- monoclinic In<sub>2</sub>GaSe<sub>2</sub>S in Cm: PBE+D3(BJ) energy of formation -0.52 eV/atom
- orthorhombic Ba<sub>2</sub>CdAs<sub>2</sub> in Cmc2<sub>1</sub>: r²SCAN energy of formation -1.17 eV/atom
- In4B4N4As3P in P3m1: PET-OMat-S (machine-learned potential) energy of formation -0.09 eV/atom
- SiGe in Cm: r²SCAN (remark: doubtful: it includes the strain energy of another functional's geometry) energy of formation 0.02 eV/atom